DFT results

MgHf2O5 [Cmcm] was studied in r2SCAN, where its net magnetization equals 0.0 Bohr magnetons per atom.
Within r2SCAN, Mn2InN [P4/nmm] is found to have a net magnetization of 0.0 Bohr magnetons per atom.
Ba3Cu2Ge2 [Immm] was studied in r2SCAN+rVV10, where its net magnetization equals 0.0 Bohr magnetons per atom.
BaPtTe2 [Cmcm] was studied in r2SCAN+rVV10, where its net magnetization equals 0.0 Bohr magnetons per atom.
Hf4TlPbB6 [P3m1] was studied in r2SCAN, where its net magnetization equals 0.0 Bohr magnetons per atom.
Within r2SCAN+rVV10, Mg2TeSe [P-6m2] is found to have a net magnetization of 0.0 Bohr magnetons per atom.
Within PBEsol, pyrite-type platinum diarsenide is found to have a net magnetization of 0.0 Bohr magnetons per atom.
Within r2SCAN, Zr5CN4 [I4/m] is found to have a net magnetization of 0.0 Bohr magnetons per atom.
Within HSE06, B2AsP [P-4m2] is found to have a net magnetization of 0.0 Bohr magnetons per atom.
Ta4W5Re3C8N4 [Imm2] was studied in r2SCAN, where its net magnetization equals 0.0 Bohr magnetons per atom.
SrRu2P2 [I4/mmm] was studied in r2SCAN, where its net magnetization equals 0.0 Bohr magnetons per atom.
Y4InN5 [R-3m] was studied in r2SCAN, where its net magnetization equals 0.0 Bohr magnetons per atom.
Ba8Ru4TaW3O24 [Pm-3m] was studied in r2SCAN, where its net magnetization equals 0.0 Bohr magnetons per atom.
Within PBE0, copper indium disulfide [P1] is found to have a net magnetization of 0.0 Bohr magnetons per atom.
silver tetrachloropalladate(II) [Pbca] was studied in r2SCAN+rVV10, where its net magnetization equals 0.0 Bohr magnetons per atom.
Ba2AgRuO6 [Pmc21] was studied in r2SCAN, where its net magnetization equals 0.0 Bohr magnetons per atom.
UZrC2 [R-3m] was studied in r2SCAN, where its net magnetization equals 0.0 Bohr magnetons per atom.
ErScS3 [Pnma] was studied in r2SCAN (remark: 4f moments left out), where its net magnetization equals 0.0 Bohr magnetons per atom.
Within r2SCAN, Ag9Au17Sb [Imm2] is found to have a net magnetization of 0.0 Bohr magnetons per atom.
MnTiO4 [P4/m] was studied in r2SCAN+U (remark: the magnetic order is undecided), where its net magnetization equals 0.5 Bohr magnetons per atom.
Within r2SCAN+rVV10, Ti3TaN4 [Pm-3m] is found to have a net magnetization of 0.0 Bohr magnetons per atom.
Mo2Be3Si [P4332] was studied in r2SCAN, where its net magnetization equals 0.0 Bohr magnetons per atom.
Hf2MoC3 [C2/m] was studied in r2SCAN, where its net magnetization equals 0.0 Bohr magnetons per atom.
Ag2Ge13O24 [P2/m] was studied in r2SCAN, where its net magnetization equals 0.0 Bohr magnetons per atom.
Within r2SCAN+rVV10, Zn2Sb(BO3)3 [C2/c] is found to have a net magnetization of 0.0 Bohr magnetons per atom.
Li2Mg3BeIn2Te8 [P-4] was studied in r2SCAN+rVV10, where its net magnetization equals 0.0 Bohr magnetons per atom.
Within r2SCAN, orthorhombic perovskite potassium niobium oxide is found to have a net magnetization of 0.0 Bohr magnetons per atom.
Li2SiB3 [R-3m] was studied in r2SCAN, where its net magnetization equals 0.0 Bohr magnetons per atom.
tungsten sulfide selenide [Pnnm] was studied in vdW-DF3-opt2, where its net magnetization equals 0.0 Bohr magnetons per atom.
Within r2SCAN, ScInO2 [R-3m] is found to have a net magnetization of 0.0 Bohr magnetons per atom.
Al2SeO6 [P42/mnm] was studied in r2SCAN, where its net magnetization equals 0.0 Bohr magnetons per atom.
Within r2SCAN, Sc3MgSb3Te [P4/mmm] is found to have a net magnetization of 0.0 Bohr magnetons per atom.